Simulation summary

tetragonal LaIr2Zn2 [No. 139] was studied in GGA-PBEsol, where its bulk modulus K equals 133 GPa.

Within PET-OMAD-S (machine-learned potential), orthorhombic Al4ZrGeS10 [No. 38] (-0.5% (100) biaxial strain) is found to have a mean atomic volume of 20.3 Å^3/atom.

Within HSE06, monoclinic CdGeZn2O4 [No. 10] (cell parameters taken from CdSnZn2O4) is found to have a calculated band gap of 1.75 eV.

Within LDA, orthorhombic NbWMo [No. 67] (external pressure of 16 GPa) (remark: doubtful: it includes the strain energy of another functional's geometry) is found to have an enthalpy difference with respect to the C2/m structure of 10.67 meV/atom.

Within GGA-PBEsol, orthorhombic IrPdSi2 [No. 26] is found to have a formation energy per atom of -0.72 eV per atom.

Within r²SCAN, monoclinic In2Al6AsPSb6 [No. 8] (-3% (001) biaxial strain) is found to have a mean atomic volume of 27.5 Å^3/atom.

monoclinic C6H15N3O7 [No. 4] was studied in LDA, where its calculated band gap equals 3.50 eV.

cubic RbNa2Bi [No. 225] was studied in WC, where its calculated band gap equals 0.00 eV.

Within r²SCAN, rhombohedral W5Al2C3 [No. 166] is found to have a formation energy per atom of 0.09 eV per atom.

Within HSE06, trigonal BaSrZn6In [No. 164] (P-3m1 atomic arrangement with 100% mixed pairs) (remark: doubtful: it includes the strain energy of another functional's geometry) is found to have a formation energy per atom of -0.19 eV per atom.

orthorhombic Ba2Sc2O5 [No. 55] (external pressure of 6 GPa) was studied in HSE06, where its longest Ba–neighbour distance in the first coordination sphere equals 2.912 Å and its change in cell volume equals -4.940 %.

orthorhombic WRuCoAl [No. 47] was studied in HSE06, where its magnetic moment equals 0.46 μB/atom.